Computed values

We ran DD-r2SCAN on a native silicon interstitial (Siᵢ) in 3C-carborundum (No. 216) (ground-state configuration in each charge state) (remark: not checked against measurements) and found that its relaxation volume (charge +3, Fermi level at the valence band top) is 8.7 Å³, its relaxation volume (charge +3, Fermi level at the conduction band bottom) is 7.8 Å³, its slope of the formation energy with tensile biaxial strain in the (001) plane (charge +3, Fermi level at the valence band top) is -172 meV/%, its slope of the formation energy with tensile strain under uniaxial stress along [110] (charge +3, Fermi level at the valence band top, minimum over orientations) is -96 meV/% and its slope of the formation energy with tensile strain under uniaxial stress along [110] (charge +3, Fermi level at the valence band top, maximum over orientations) is -87 meV/%.

We ran HSE06 on chromium replacing hafnium (Cr_Hf) in monoclinic hafnium(IV) oxide (ground-state configuration in each charge state) (remark: not checked against measurements) and found that its relaxation volume (charge -2, Fermi level at the valence band top) is 4.0 Å³ and its relaxation volume (charge -2, Fermi level at the conduction band bottom) is 3.9 Å³.